Computed values

Sc3RhAl3Sn2 in P-62m, (10-10) surface, 6.0 Å film
functional: HISS
near-Fermi-level density of states (DOS, window half-width ≈ 0.2 eV): 0.423 states/eV per atom

WPtCu in P4/nmm, (100) surface, 5.5 Å film
functional: hybrid DFT (HSE06)
near-Fermi-level density of states (DOS, window half-width ≈ 0.2 eV): 0.416 states/eV per atom

Rh3Co7(110) in Amm2, t_film = 5.8 Å
functional: HISS
near-Fermi-level density of states (DOS, window half-width ≈ 0.2 eV): 0.203 states/eV per atom
electron spin polarization in an energy window around E_F: -12.57 %
largest single-site spin moment (m_max): 2.406 Bohr magnetons

NpS2(001) in P4/nmm, t_film = 7.5 Å
functional: DFT (r2SCAN)
near-Fermi-level density of states (DOS, window half-width ≈ 0.2 eV): 0.615 states/eV per atom
electron spin polarization in an energy window around E_F: 71.42 %
largest single-site spin moment (m_max): 3.589 Bohr magnetons

Ba3Ge4(010) in Immm, t_film = 12.4 Å
functional: optB88-vdW
near-Fermi-level density of states (DOS, window half-width ≈ 0.2 eV): 0.494 states/eV per atom

PdZrAs2, thin (100)-oriented layer, slab thickness of about 8 Å, indexed in the ordered cell, Pd atoms nearest the surface replaced with Pt
functional: hybrid DFT (HSE06)
near-Fermi-level density of states (DOS, window half-width ≈ 0.2 eV): 0.507 states/eV per atom

Ti2VO6(100) in Pnnm, t_film = 9.3 Å
functional: optB88-vdW
near-Fermi-level density of states (DOS, window half-width ≈ 0.2 eV): 0.259 states/eV per atom
electron spin polarization in an energy window around E_F: 99.39 %
largest single-site spin moment (m_max): 1.482 Bohr magnetons

RuNi2Cu2 in R-3m, (10-11) surface, 6.6 Å film
functional: rev-vdW-DF2
near-Fermi-level density of states (DOS, window half-width ≈ 0.2 eV): 1.256 states/eV per atom

Cs2UBr6(111) in Fm-3m, t_film = 12.7 Å
functional: DFT (PBEsol)
remark: doubtful
near-Fermi-level density of states (DOS, window half-width ≈ 0.2 eV): 1.121 states/eV per atom
electron spin polarization in an energy window around E_F: 100 %

SrPtPdO6 in P312
functional: DFT (r2SCAN)
near-Fermi-level density of states (DOS, window half-width ≈ 0.2 eV): 1.045 states/eV per atom

RbCuTe3 in C2/c, (001) surface, 15.4 Å film
functional: hybrid DFT (HSE06)
near-Fermi-level density of states (DOS, window half-width ≈ 0.2 eV): 0.279 states/eV per atom

Y3Fe4Ga4 in I-43m, (001) surface, 3.6 Å film
functional: HSE12
near-Fermi-level density of states (DOS, window half-width ≈ 0.2 eV): 0.343 states/eV per atom
electron spin polarization in an energy window around E_F: 75.01 %
largest single-site spin moment (m_max): 3.010 Bohr magnetons

Mg6ZnIn2 in P-62m, (10-10) surface, 21.0 Å film
functional: r2SCAN+rVV10
remark: doubtful
near-Fermi-level density of states (DOS, window half-width ≈ 0.2 eV): 0.372 states/eV per atom

Mn3Sn, thin (10-10)-oriented layer, roughly 9 Å in thickness, outermost Sn sites occupied by Pb
functional: DFT (PBEsol)
remark: doubtful
near-Fermi-level density of states (DOS, window half-width ≈ 0.2 eV): 0.964 states/eV per atom
electron spin polarization in an energy window around E_F: -6.92 %
largest single-site spin moment (m_max): 2.445 Bohr magnetons

CaLaYAg(110) in P4mm, t_film = 12.8 Å
functional: optB88-vdW
near-Fermi-level density of states (DOS, window half-width ≈ 0.2 eV): 1.135 states/eV per atom

BaAuZnGa2(100) in I-4m2, t_film = 4.6 Å
functional: DFT (PBEsol)
near-Fermi-level density of states (DOS, window half-width ≈ 0.2 eV): 0.672 states/eV per atom

Hf2AlN(11-20) in R-3m, t_film = 7.9 Å
functional: DFT (PBEsol)
near-Fermi-level density of states (DOS, window half-width ≈ 0.2 eV): 0.523 states/eV per atom

Ru4CoAl5(110) in P4/mmm, t_film = 8.3 Å
functional: N12
near-Fermi-level density of states (DOS, window half-width ≈ 0.2 eV): 0.964 states/eV per atom

LaGa2Ge2 in P-3m1
functional: DFT (PBEsol)
near-Fermi-level density of states (DOS, window half-width ≈ 0.2 eV): 0.391 states/eV per atom

Cu7Al in R-3m
functional: DFT (LDA)
near-Fermi-level density of states (DOS, window half-width ≈ 0.2 eV): 0.300 states/eV per atom

InGa4Al(100) in C2/m, t_film = 10.2 Å
functional: DFT (r2SCAN)
remark: doubtful
near-Fermi-level density of states (DOS, window half-width ≈ 0.2 eV): 0.363 states/eV per atom

ScRhAu2 in I-4m2, (100) surface, 6.1 Å film
functional: hybrid DFT (HSE06)
near-Fermi-level density of states (DOS, window half-width ≈ 0.2 eV): 0.370 states/eV per atom

Ti2VSi2Ge(010) in Cmmm, t_film = 12.8 Å
functional: hybrid DFT (HSE06)
near-Fermi-level density of states (DOS, window half-width ≈ 0.2 eV): 0.382 states/eV per atom

WIr2Al, thin (110)-oriented layer, roughly 10 Å in thickness, outermost Al sites occupied by Ni
functional: hybrid DFT (HSE06)
near-Fermi-level density of states (DOS, window half-width ≈ 0.2 eV): 0.496 states/eV per atom